DFT results

Formula  Space group  System  Theory  Lattice constant a [Å]  Lattice constant c [Å]  Mean distance from the doped site to its 3 nearest neighbours [Å]  Change in volume per atom [%]
GeSi$_{2}$C$_{3}$  No. 156  Ga$_{\mathrm{Si}}$ (3-fold site), 1 out of 8  PBE  3.157  8.030  2.051  1.272